| Formula | Space group | System | Method | Remark | Result |
|---|---|---|---|---|---|
| clean (0001) surface of ruthenium | - | reaction RuCpEt(CO)2 → C9H9O2Ru* + H* (by C-H scission; RuCpEt(CO)2 = dicarbonyl(cyclopentadienyl)(ethyl)ruthenium) at a full inhibitor layer of aniline (bound by aniline → C6H6N* + ½ H2; 1.9 per nm²), at a gas pressure of 10 Pa, in a 1.57 nm² simulation cell | transition-state theory on rev-vdW-DF2//r2SCAN+rVV10 | not checked against measurements; a higher saddle may lie on the way; an unconfirmed saddle; assumes that the H is carried off; with estimated vibrations | log₁₀ of the net reaction rate per surface site (s⁻¹) at 150 °C, side reactions ignored 4.2; log₁₀ of the net reaction rate per surface site (s⁻¹) at 250 °C, side reactions ignored 4.2; log₁₀ of the net reaction rate per surface site (s⁻¹) at 350 °C, side reactions ignored 4.1 |
| reaction of water with Si(SiH3)3-Cl (a cluster model for silicon previously etched with a halogen) that breaks the Si-Cl bond in aqueous solution | - | associative pathway in pure water, 3 extra explicit H2O | PBE0-D3(BJ)/SMD//B3LYP-D4 | this method missed its lab check; the change with temperature is unreliable | log10 k (Eyring, per bond, k in s⁻¹, 80 °C, pure water) 7.4; log10 k (Eyring, per bond, k in s⁻¹, 160 °C, pure water) 7.0 |
| zincblende cadmium sulfide | - | P_i center | HSE06 | - | shortest P–S bond length, q = +3 2.10 angstrom; shortest P–S bond length, q = +2 2.06 angstrom; shortest P–S bond length, q = +1 2.18 angstrom; shortest P–S bond length, q = 0 2.06 angstrom |
| P42/nmc-phase ZrO2 with 12.5% Gd and 6.25% Ti cation substitution, compensated by vacancies on 3.12% of the O sites | - | fully relaxed Zr26Gd4Ti2O62 supercell, one special quasi-random structure | r2SCAN+rVV10 | not checked against measurements; the tetragonal cell is distorted, and is tetragonal only on average; the cell is held, and may deform if free | average high-frequency dielectric constant ε∞ 5.05 |
| polar orthorhombic (Pca21) HfO2 with Si on 6.25% of the cation sites | - | (111) film at +1% biaxial strain, one quasi-random Hf30Si2O64 cell | r2SCAN+rVV10 | - | mean qB(Si) 3.30 e; mean qB(Hf) 2.73 e; mean qB(O) -1.38 e |
| formation of [MoOF2(OH)(H2O)2] and H2O from [MoOF(OH)2(H2O)2] and HF in aqueous solution | - | - | ωB97M-V/C-PCM//B3LYP-D4 with no outer waters | not checked against measurements, and ωB97M-V/SMD's mean absolute error on binding constants is 8.1 log units; a structure keeps a stray imaginary mode | decadic logarithm of Keq at 25 °C 4.9 |
| amorphous In-Zn oxide (In:Zn = 5:1) | - | 60 In atoms, defect-free, quenched sample 1 | r2SCAN | not checked against measurements; a learned potential made the glass | std dev of initial-state ΔBE(In 1s) over atomic sites 0.28 eV; lowest initial-state In 1s core-level shift (CLS) with respect to the mean binding energy -0.63 eV; max. initial-state In 1s BE shift (vs. the mean of these In atoms) 0.72 eV |
| monoclinic gallium oxide | - | Vac_Ga center, charge +1, spin 1, on the Ga site with 4 O at a mean 1.84 Å, about C1 symmetry, nucleus: Ga with 5 O at 1.88 to 2.05 Å, part of the defect, 3.5 Å from the atom with the most spin | r2SCAN on HSE06 geometries | a lower, rearranged state exists; the state is in doubt | ⁶⁹Ga quadrupolar coupling constant CQ -25.3 MHz; atomic spin population (Voronoi partitioning) -0.002 electrons |
| InAuLi2 | F-43m | r2SCAN-optimized geometry | HSE06 + Boltzmann transport with a constant relaxation time | the same calculation in r2SCAN missed its lab check on Hall coefficients for a constant mean free path | ordinary Hall effect (OHE) coefficient at 295 K (weak field, negative for electrons) 1.18 ×10⁻¹⁰ m³/C |
| the gas-phase dissociation SiH2BrI⁻ → SiH2I + Br⁻ | - | - | ωB97M-V//ωB97X-D3(BJ) | not checked against measurements | ΔE_diss(0 K) 1.53 eV |
| indium gallium zinc oxide | R3m | Li_In center, ordered structure, -2 charge state, defect concentration 1×10²⁰ cm⁻³, electron-phonon scattering neglected | r2SCAN + T-matrix and Boltzmann transport | this method missed its lab check on dopants that give free carriers; the defect's scattering is probably a little low; the real, disordered material conducts heat much less well; rough, as an atom is too loosely held to be harmonic | mean phonon scattering rate at 0.5 THz due solely to defect-induced IFC changes 0.075 ns⁻¹; mean phonon scattering rate at 1 THz due solely to defect-induced IFC changes 1.3 ns⁻¹; mean phonon scattering rate at 1.5 THz due solely to defect-induced IFC changes 48 ns⁻¹; mean phonon scattering rate at 2 THz due solely to defect-induced IFC changes 24 ns⁻¹; mean phonon scattering rate at 3 THz due solely to defect-induced IFC changes 66 ns⁻¹; mean phonon scattering rate at 4 THz due solely to defect-induced IFC changes 84 ns⁻¹ |
| nickel monoaluminide | Pm-3m | slip on (110) with slip vector [001], εxx = εyy = +2%, with x and y in the plane | PBEsol on r2SCAN geometries | not checked against measurements | unstable stacking energy, atoms relaxed laterally as well as along the fault normal 733 mJ/m² |
| Al(N(CH3)2)3I adsorbed on Al-terminated θ-CuAl2(001) | - | - | rev-vdW-DF2 | this method missed its lab check | formation energy relative to Al(s), CH4(g), NH3(g), HI(g) and H2(g) 0.45 eV |
| monoclinic HfO2 | P21/c | In on Hf's site, charge 0, spin 1/2, about C1 symmetry, nucleus: In with 7 O at 2.09 to 2.49 Å, part of the defect, 2.49 Å from the atom with the most spin | HSE06 | a lower, rearranged state exists; the isotropic part lacks core polarization | indium-115 isotropic HFC constant -130 MHz; anisotropic ¹¹⁵In hyperfine interaction constant b (A∥ = a + 2b) 2.83 MHz |
| N vacancy near the interface of Si3N4 deposited on the polar faces of Al0.25Ga0.75N | - | 0.8 Å into the Al0.25Ga0.75N from interface 2 (N-face (000-1) Al0.25Ga0.75N against Si3N4), site bonded to 3 Ga + 1 Si | TASK | one site in one model; not converged with the cell's size; the same calculation in HSE06 missed its lab check | Hubbard U of the defect level, U_eff, with q = -2 as the middle charge state 0.23 eV |
| a-In–Ga–Zn–O with cation ratio In:Ga:Zn = 1:3:2 | - | O atom (bonded to 1 In, 1 Ga and 1 Zn; 3.52 Å from the defect) at interstitial H (charge -1; as a hydroxyl; nearest metals Ga at 2.4 Å, Ga at 2.5 Å, Zn at 2.6 Å, Zn at 2.7 Å and In at 2.8 Å) | r2SCAN | not checked against measurements; a learned potential made the glass; metals trap two of the electrons, and in HSE06 such forms are almost never as stable as charge +1; without the cell's charged background, about 0.2 eV higher per unit of positive charge; with the core hole its sign may differ | initial-state O 1s binding energy relative to the average for oxygen in the defect-free film -0.61 eV; initial-state O 1s core-level binding energy shift relative to the same atom in the defect-free structure -0.63 eV |